DFT results

At the DFT-HSE06 level, Ir substituting for Pt in Sr6PtNi (space group P-31c) (1 in 4) shows an energy of substitution of 1.62 eV.

At the DFT-HSE06 level, antimony on the selenium site (Sb$_{Se}$) in tetragonal Y$_{2}$CdSe$_{4}$ (space group I4$_{1}$/amd, #141) (1 out of 16) shows a maximum local spin moment of 0.363 μ_B and a calculated E$_{LUMO}$ − E$_{HOMO}$ of 0.000 eV.

At the DFT-PBEsol level, trigonal Fe$_{2}$Si$_{3}$ (space group P$\bar{3}$m1, #164) shows an electronic DOS in a window of about ±0.4 eV centered on the Fermi energy of 0.620 states/eV per atom.

At the N12 level, Fe substituting for Cu in SrCuGe (space group P-6m2) (1 in 8) (remark: doubtful) shows an electronic DOS in a window of about ±0.4 eV centered on the Fermi energy of 0.630 states/eV per atom.

At the DFT-PBEsol level, a neutral vanadium-site vacancy (v$_{V}$) (site 1 of 5) in monoclinic V$_{11}$Fe (space group C2/m, #12) (Fe-rich case, periodic cell with 24 atoms) shows a formation energy E$_{f}$ of 2.42 eV.

At the DFT-HSE06 level, a (100) film of AgCu7 (about 7 Å thick, with Ni for the outermost Ag) shows an E$_{vac}$ − E$_{F}$ of 4.27 eV.

According to DFT-r2SCAN, lanthanum on the strontium site (La$_{Sr}$) in cubic SrYIr$_{4}$ (space group F$\bar{4}$3m, #216) (1 out of 4) has an energy of substitution of -1.27 eV.

At the r²SCAN+rVV10 level, manganese on the platinum site (Mn$_{Pt}$) in tetragonal PtPd$_{2}$Al (space group I4/mcm, #140) (1 out of 8) shows an energy of substitution of -0.14 eV.